DFT results

Na3BiO4 (space group P2/c, No. 13), (1 0 -1) surface, against: water
functional: band alignment in G0W0 (on r2SCAN's bands)
ionization energy (G0W0): 6.82 eV
G0W0 electron affinity: 3.52 eV
height of the G0W0 conduction band minimum above the proton reduction level at pH 7: 0.51 eV
E(O2/H2O) − E_VBM (G0W0, pH 7): 1.57 eV
limiting overpotential available for splitting neutral water at the most stable facet from one-shot GW: 0.51 eV

Na2MgB4C4 (space group P2/c), (100) surface
functional: band alignment in G0W0 (on r2SCAN's bands)
ionization energy (G0W0): 3.93 eV
EA (G0W0, most stable surface): 1.90 eV

PbTiO4 (space group P21/c, No. 14), (1 0 -1) surface
functional: band alignment in G0W0 (on r2SCAN's bands)
remark: about 1.2 eV more on a face of like energy
ionization energy (G0W0): 8.22 eV
EA (G0W0, most stable surface): 6.00 eV

Cs3Mg2ZnAs3 (space group C2/m, No. 12), (0 0 1) surface
functional: band alignment in G0W0 (on r2SCAN's bands)
ionization energy (G0W0): 2.05 eV
EA (G0W0, most stable surface): 0.18 eV

cubic scandium nitride, (1 0 0) surface
functional: band alignment in G0W0 (on r2SCAN's bands)
ionization energy (G0W0): 4.37 eV
EA (G0W0, most stable surface): 3.29 eV

Tm4Y3P3S6 (space group P31m, No. 157), (2-1-12) surface, against: TiO2
functional: band alignment in G0W0 (on r2SCAN's bands)
remark: 4f levels left out
ionization energy (G0W0): 5.49 eV
G0W0 electron affinity: 4.05 eV
G₀W₀ VBO for holes coming from rutile TiO2: -2.67 eV
lower of the G0W0 electron and hole injection barriers from rutile TiO2: -2.67 eV

cesium monosilicide (space group C2/c, No. 15), (1 0 0) surface
functional: band alignment in G0W0 (on r2SCAN's bands)
ionization energy (G0W0): 2.94 eV
EA (G0W0, most stable surface): 0.38 eV

potassium metagallate (space group I-42d, No. 122), (1 1 0) surface, against: CdTe
functional: band alignment in G0W0 (on r2SCAN's bands)
ionization energy (G0W0): 7.47 eV
G0W0 electron affinity: 1.74 eV
G0W0 conduction band offset relative to CdTe for the most stable surface: 2.75 eV
one-shot GW hole barrier ΔEv from CdTe for the most stable surface: 1.18 eV
limiting band-offset barrier for carriers from CdTe (G₀W₀): 1.18 eV

ordered InAs0.75P0.25 (space group Pmm2, No. 25), (0 1 0) surface
functional: band alignment in G0W0 (on r2SCAN's bands)
ionization energy (G0W0): 5.61 eV
EA (G0W0, most stable surface): 5.05 eV

Nb5V7O30 (space group P2, No. 3), (0 1 0) surface
functional: band alignment in G0W0 (on r2SCAN's bands)
ionization energy (G0W0): 9.72 eV
EA (G0W0, most stable surface): 6.59 eV

Li2SnTeO6 (space group Pnn2, No. 34), (0 1 0) surface
functional: band alignment in G0W0 (on r2SCAN's bands)
ionization energy (G0W0): 9.72 eV
EA (G0W0, most stable surface): 4.60 eV

InGa3(BO3)4 (space group P21/c, No. 14), (1 2 -2) surface
functional: band alignment in G0W0 (on r2SCAN's bands)
ionization energy (G0W0): 9.90 eV
EA (G0W0, most stable surface): 3.05 eV

CsNdTe2 (space group P63/mmc, No. 194), (0001) surface
functional: band alignment in G0W0 (on r2SCAN's bands)
remark: about 2.9 eV more on a face of like energy; 4f levels left out
ionization energy (G0W0): 2.48 eV
EA (G0W0, most stable surface): -0.15 eV

VBO4 (space group I-4, No. 82), (1 0 0) surface
functional: band alignment in G0W0 (on r2SCAN's bands)
ionization energy (G0W0): 10.34 eV
EA (G0W0, most stable surface): 5.00 eV

CaHg2Cd2O4(OH)F (space group C2/m), (001) surface
functional: band alignment in G0W0 (on r2SCAN's bands)
ionization energy (G0W0): 7.81 eV
EA (G0W0, most stable surface): 5.04 eV

KBa2PCl2 (space group P-3m1, No. 164), (01-12) surface
functional: band alignment in G0W0 (on r2SCAN's bands)
ionization energy (G0W0): 3.93 eV
EA (G0W0, most stable surface): 1.23 eV